First-principles data

A (103)-oriented surface of AgBS₂ (I4̄2d) (outermost layer S, subsurface B, from the bulk band edges) was studied in DFT (r2SCAN), where its ionization potential equals 6.18 eV. Within r2SCAN+U, a (001)-oriented surface of SnVO(PO₄) (P1̄) (outermost layer a half-occupied layer of SnO, subsurface SnO, from the bulk band edges) is found to have an ionization potential of 4.60 eV. The (10-14) surface of SrCaSe2 (R-3m) (ending in SrCaSe2 over SrCaSe2, from the bulk band edges) was studied in hybrid DFT (HSE06), where its ionization potential equals 5.10 eV. Within DFT (r2SCAN), a (102)-oriented surface of chalcopyrite ZnSiN₂ (outermost layer N, subsurface Zn₂Si₂N₂, from the bulk band edges) is found to have an ionization potential of 6.59 eV.